Q: What does HSE06 (partly with r2SCAN force constants) + T-matrix and Boltzmann transport give for Mg on Si's site in 3C-SiC (F-43m) (charge -2, no free-carrier scattering, 1e20 defects/cm³) (remark: the same calculation in r2SCAN missed its lab check on dopants that give free carriers; the defect's scattering is probably a little low; may not be converged in the phonon mesh)?
A: The phonon thermal conductivity at 300 K with defect-induced force-constant changes but no mass difference is 337 W/mK.

Task: estimate the RPBE//rev-vdW-DF2 result for SiHN(CH3)2 adsorbed on Mo(110) (remark: the same calculation in rev-vdW-DF2 missed its lab check).
Answer: energy of formation from CH4(g), NH3(g), SiH4(g) and H2(g) 0.52 eV